- Co4B6O13 [I-43m], Bi substituting for Co, 1 in 8: r2SCAN meta-GGA (remark: not the ground state; doubtful: the run may have ended in a false, metastable or unconverged electronic or spin state) substitution energy 2.04 eV
- NbTi$_4$HfN$_6$ [P3m1], substitutional tin impurity at the titanium site (SnTi) (site 1 of 4), 1/16 substitution: r2SCAN meta-GGA (remark: doubtful: the cell isn't fully relaxed) substitution energy 7.21 eV
- IrMoSi [Pnma], substitutional arsenic impurity at the silicon site (AsSi), 1/8 substitution: DFT-LDA (remark: doubtful: it includes the strain energy of another functional's geometry) substitution energy 1.49 eV
- D022 tantalum trialuminide [I4/mmm], substitutional nickel impurity at the tantalum site (NiTa), 1/9 substitution: PET-OMat-S (machine-learned potential) substitution energy 1.00 eV
- Pt$_2$YB [P3$_2$12], substitutional nickel impurity at the platinum site (NiPt), 1/18 substitution: AM05 (remark: doubtful: it includes the strain energy of another functional's geometry) substitution energy 1.00 eV
- Al$_6$Ru [Cmcm], substitutional lead impurity at the aluminum site (PbAl) (site 3 of 3), 1/24 substitution: r2SCAN meta-GGA substitution energy 2.01 eV
- Heusler InPd$_2$Gd, substitutional calcium impurity at the gadolinium site (CaGd), 1/8 substitution: PET-OMat-S (machine-learned potential) substitution energy 0.49 eV
- Rb2Cu2HfTe4 [C222], Se substituting for Te, 1 in 16: GGA-PBEsol substitution energy -0.55 eV
- BaPt4Ge12 [Im-3], Pd substituting for Pt, 1 in 8: GGA-PBEsol substitution energy 0.43 eV
- TiIrSi [Pnma], Au substituting for Ir, 1 in 8: GGA-PBEsol substitution energy 1.40 eV
- Zn$_2$SiO$_4$ (zinc orthosilicate) [I$\bar{4}$2d], substitutional beryllium impurity at the zinc site (BeZn), 1/8 substitution: PET-OMat-S+D3(BJ) (machine-learned potential) substitution energy -2.15 eV
- Sn$_4$TaTi [I4/mcm], substitutional hafnium impurity at the titanium site (HfTi), 1/4 substitution: GGA-PBEsol substitution energy 0.07 eV